Simulation summary

Pt0.952Mo0.048S2 (space group P-3m1), random mixed crystal by HSE06 => calculated band gap 1.09 eV
CsCl-type silver fluoride(100) surface, half a layer of F termination above Ag by r²SCAN => surface energy 0.50 J/m²
chalcopyrite ZnSnN2 (space group I-42d), (110) surface, ending in ZnSnN2 over ZnSnN2, from the bulk band edges by HSE06 => electron affinity 4.91 eV
Ba3Y2O6 (space group I4/mmm), O vacancy, site 8g at 0 0.5 0.08 by r2SCAN with HSE06 band edges (remark: further charges may be stable) => unpaired electrons (charge +2) 0.00, unpaired electrons (charge +1) 1, unpaired electrons (charge 0) 0.00
NaBC4O8 (space group Cmcm), (100) surface, ending in O over O and C by r²SCAN => surface energy 0.11 J/m²
Y0.5Ca0.5PtGe2 (space group Immm), random mixed crystal by r²SCAN => formation energy -0.86 eV per atom
ZnV2O4 (space group I4_1/a) by r2SCAN+U => formation energy -2.34 eV per atom
Cd2TeSe (space group P-4m2), substitutional vanadium on the Cd site, in the growth that favours it most by r2SCAN+rVV10 with HSE06 band edges (remark: further charges may be stable) => formation energy with Fermi level in mid gap 0.96 eV
CuC4N2H4Cl2 (space group C2/m), (100) surface, ending in 2 H over Cl by r2SCAN+rVV10 => calculated gap at face 1.40 eV
V2FeGe(100) surface (space group Ama2), VFeGe termination above V by r²SCAN => work function 4.35 eV
NaPbB5O9 (space group P2_1/c), O vacancy (V_O), site 4e at 0.43 0.63 0.73 by r2SCAN with HSE06 band edges (remark: further charges may be stable) => transition level above valence band (+2/0) 3.31 eV, transition level below conduction band (+2/0) 2.64 eV
AlAs (aluminum arsenide), As-vacancy-assisted migration of As-site N, singly negative by r²SCAN => migration barrier (in all three dimensions) 2.31 eV, top of the highest hop in which the guest moves 2.07 eV
Sc5SeS5(001) surface (space group C2/m), Sc termination above S by r²SCAN => work function 2.56 eV
palmierite-type Ba3Nb2O8 by r²SCAN => formation energy -3.16 eV per atom
NiPt3 (space group Cmmm), (010) surface, ending in 2 Pt over NiPt and, on the other side, ending in NiPt over 2 Pt by r²SCAN => mean surface energy 2.18 J/m², mean tensile surface stress averaged over directions 2.3 N/m
Cu2MgSnTe4 (space group I-42m), Sn-on-Mg antisite defect (Sn_Mg), in the growth that favours it most by r2SCAN+rVV10 with HSE06 band edges (remark: further charges may be stable) => formation energy with Fermi level in mid gap 0.86 eV